DFT results

N dopant at the O site of amorphous Ga-Zn-O with cation ratio Ga:Zn = 1:2, at an O site originally bonded to Ga at 1.86 Å, Ga at 1.88 Å, Zn at 1.96 Å | HSE06 (remark: a learned potential made the glass; not checked against measurements, and a related check on crystals missed; a single hole may be bound too weakly; one site in one model) | E_c − ε(+/0) 1.59 eV | E_c − ε(0/-) 1.22 eV | ε(+/0) − E_v 1.17 eV | ε(0/-) − E_v 1.55 eV
Os_Pd point defect in a free-standing Cairo-pentagonal PdSe2 monolayer | rev-vdW-DF2 (remark: not checked against measurements) | formation energy when neutral (from hcp Os and fcc Pd) 2.99 eV
Si vacancy near the SiO2/Si(111) interface, 8.0 Å into the Si from interface 1, at a site bonded to 4 Si | r²SCAN (remark: one site in one model; a nearby site is lower; a lower state of another sort isn't counted; the same calculation in HSE06 missed its lab check) | effective U for charge state 0 0.74 eV | effective U for charge state -1 0.01 eV | effective U for charge state -2 0.88 eV
WSe2 (monolayer), one impact of a neutral 15 eV Ar atom, incident along the normal, on a line that passes 0.51 Å from Se at the top and 1.48 Å from W 1.7 Å below the top, slab at 0 K, depths below the host's highest atom, negative above it | r2SCAN molecular dynamics (remark: one trajectory, not a mean) | projectile KE after 1.3 fs 15.01 eV | projectile KE after 8.9 fs 14.93 eV | projectile KE after 16.6 fs 14.12 eV | projectile KE after 24.9 fs 9.60 eV | projectile KE after 31.3 fs 3.46 eV | projectile KE after 40.8 fs 2.13 eV